HSE06 run on anatase titanium dioxide (space group I4_1/amd), hydrogen–aluminum complex (H_i–Al_Ti), charge +1, spin 1/2, about Cs symmetry, nucleus: Ti with 6 O at 1.87 to 2.35 Å, 2.35 Å from the atom with the most spin (remark: a lower, rearranged state exists) finished: isotropic ⁴⁷Ti hyperfine coupling a = 1.36 MHz, axial ⁴⁷Ti hyperfine coupling b (A∥ = a + 2b) = -0.02 MHz, quadrupole coupling eQVzz/h of ⁴⁷Ti = 34.6 MHz, field-gradient asymmetry η = 0.04, net spin on the atom (in its Voronoi cell) = -0.008 electrons, net p spin on the atom (in its PAW sphere) = -0.002 electrons